formula  functional  d_TS(C-H), breaking bond [Å]  abs(ν_imag) at the TS, rigid slab [1/cm]  transition-state net Bader charge of the adsorbate [e]  zero-point energy contribution to the forward activation barrier [eV]
H-transfer step from adsorbed CH3CH2CH to the Ru(0001) surface, CH3CH2CH* → CH3CH2C* + H*  rev-vdW-DF2  1.44  477  -0.39  -0.06